Calculated properties

Crystal & Symmetry & Case & Method & Remark & Result & experimental value \\
\hline
V$_3$Ge & P4/mmm & - & DFT-r2SCAN & - & density of states within about 0.2 eV of the Fermi energy 0.974 states/eV per atom; mean carrier speed at the Fermi energy 2.302 10⁵ m/s; intraband plasma frequency ω$_p$ (isotropic average) 3.865 eV; Drude ħω_p (ab-plane component) 3.688 eV; bare c-axis plasma frequency ω$_p$,c 4.196 eV; orientation-averaged ρλ product 8.965 10⁻¹⁶ Ω m² & - \\
CoRuAu$_2$ & I$\bar{4}$m2 & - & r2SCAN+SOC & - & density of states within about 0.2 eV of the Fermi energy 0.639 states/eV per atom; maximum atom-resolved spin moment 2.182 Bohr magnetons; maximum absolute local orbital moment 0.069 Bohr magnetons & - \\
TaMo$_3$ & Immm & +3% shear strain between [010] and [001] & DFT-HSE06 & - & density of states within about 0.2 eV of the Fermi energy 0.368 states/eV per atom; mean carrier speed at the Fermi energy 8.481 10⁵ m/s; strain energy per atom 7.316 meV per atom; shear stress component 4.887 GPa & - \\
NbSn$_2$ & I4/mcm & - & vdW-DF2 & - & density of states within about 0.2 eV of the Fermi energy 0.748 states/eV per atom & - \\
SrCu$_2$Ge & R$\bar{3}$m & - & DFT (LDA) & - & density of states within about 0.2 eV of the Fermi energy 0.323 states/eV per atom; mean carrier speed at the Fermi energy 6.997 10⁵ m/s & - \\
ordered VW$_{0.5}$Mo$_{0.5}$ & Fm$\bar{3}$m & at 6 GPa & DFT-HSE06 & - & density of states within about 0.2 eV of the Fermi energy 0.601 states/eV per atom; mean carrier speed at the Fermi energy 7.327 10⁵ m/s & - \\
TiNbC$_2$ & Pmm2 & on the lattice of WNbC2 & DFT-r2SCAN & - & density of states within about 0.2 eV of the Fermi energy 0.739 states/eV per atom; mean carrier speed at the Fermi energy 2.852 10⁵ m/s & - \\
FePb2 & P42/mnm & - & DFT-HSE06 & not the ground state & density of states within about 0.2 eV of the Fermi energy 0.453 states/eV per atom; spin polarization around the Fermi energy -35.88 %; maximum atom-resolved spin moment 3.274 Bohr magnetons & - \\
Al$_5$P$_3$BiSb & R3m & +1.8% shear strain between [1-100] and [0001] & DFT (LDA) & - & density of states within about 0.2 eV of the Fermi energy 0.077 states/eV per atom; strain energy per atom 0.742 meV per atom; shear stress component 0.560 GPa & - \\
MnAl & Pm$\bar{3}$m & +1% biaxial strain in the (111) plane & DFT-r2SCAN & - & density of states within about 0.2 eV of the Fermi energy 0.503 states/eV per atom; mean carrier speed at the Fermi energy 5.523 10⁵ m/s; spin polarization around the Fermi energy -44.14 %; maximum atom-resolved spin moment 3.454 Bohr magnetons; strain energy per atom 2.424 meV per atom; avg. in-plane stress (+ = tension) 2.935 GPa & unstrained MnAl (τ, P4/mmm): ordered moment = 1.94 μB (for Mn) \\
Gd$_3$ScN & Pm$\bar{3}$m & - & optB86b-vdW+U & - & density of states within about 0.2 eV of the Fermi energy 0.993 states/eV per atom; spin polarization around the Fermi energy -10.44 %; maximum atom-resolved spin moment 7.018 Bohr magnetons & - \\
CdCuTeF & P4/nmm & - & DFT-r2SCAN & - & density of states within about 0.2 eV of the Fermi energy 0.228 states/eV per atom & - \\
TaNb$_3$AsBi$_3$ & Pmm2 & - & DFT-HSE06 & - & density of states within about 0.2 eV of the Fermi energy 0.194 states/eV per atom & - \\
PtSnS$_2$Te$_2$ & P3m1 & - & HSE06+D3(BJ) & - & density of states within about 0.2 eV of the Fermi energy 0.191 states/eV per atom & - \\
In$_2$Se & P$\bar{3}$m1 & -1.5% biaxial strain in the (11-20) plane, other dimensions held & DFT-r2SCAN & - & density of states within about 0.2 eV of the Fermi energy 0.293 states/eV per atom; mean carrier speed at the Fermi energy 8.653 10⁵ m/s; strain energy per atom 3.053 meV per atom; avg. in-plane stress (+ = tension) -1.260 GPa & - \\
SrAuSi & Pmma & - & DFT-PBEsol & doubtful & density of states within about 0.2 eV of the Fermi energy 0.353 states/eV per atom & - \\
ordered Lu$_3$Al$_{0.5}$Ga$_{0.5}$N & Fm$\bar{3}$m & on the lattice of Sc6AlGaN2 & rMS-RPBEl & - & density of states within about 0.2 eV of the Fermi energy 0.314 states/eV per atom & - \\
RuPt$_2$Au & P4/mmm & - & WC & - & density of states within about 0.2 eV of the Fermi energy 1.117 states/eV per atom; mean carrier speed at the Fermi energy 3.441 10⁵ m/s & - \\
Pb$_4$CGe$_3$ & P$\bar{4}$m2 & - & HSEsol & - & density of states within about 0.2 eV of the Fermi energy 0.201 states/eV per atom & - \\
ordered HgSn$_{0.5}$Si$_{0.5}$As$_2$ & I$\bar{4}$2m & - & DFT-PBEsol & - & density of states within about 0.2 eV of the Fermi energy 0.132 states/eV per atom; modulus of rigidity (Hill average) 22.63 GPa; VRH Young's modulus 60.32 GPa; C11 78.40 GPa; C12 49.37 GPa; C13 50.50 GPa & - \\
Heusler HfCo$_2$Ga & - & -3% uniaxial strain along [111], other dimensions held & DFT-r2SCAN & - & density of states within about 0.2 eV of the Fermi energy 0.315 states/eV per atom; mean carrier speed at the Fermi energy 4.462 10⁵ m/s; spin polarization around the Fermi energy 83.39 %; maximum atom-resolved spin moment 0.736 Bohr magnetons; strain energy per atom 13.25 meV per atom; uniaxial normal stress (compression negative) -11.15 GPa & - \\
NbTiC & P4/nmm & - & DFT-HSE06 & - & density of states within about 0.2 eV of the Fermi energy 0.436 states/eV per atom & - \\
Ba$_2$Zn$_4$Bi$_3$P & C222 & +1.5% biaxial strain in the (001) plane & optB88-vdW & doubtful & density of states within about 0.2 eV of the Fermi energy 0.253 states/eV per atom & - \\
V$_2$Ru$_3$Zn & P4/mmm & -0.8% uniaxial strain along [001] & DFT-HSE06 & doubtful: the k-mesh, or the interpolation on it, may be too coarse & density of states within about 0.2 eV of the Fermi energy 0.362 states/eV per atom & - \\